At the PBEsol + dilute-defect thermodynamics level, Al6Re in Cmcm (0.2 at.% excess Re) (remark: the same calculation in r2SCAN missed its lab check on diffusion in compounds) shows an effective activation energy for Al vacancy-mediated diffusion along the a axis at 300 °C (formation + migration) of 1.75 eV and an Ea,eff(Al_i, ∥a, 300 °C), formation plus migration of 2.19 eV.